Compound; Symmetry; Method; Volume per atom [A^3/atom]
Mg2HfTiO6; P4/mmm, #123; RPBE; 12.7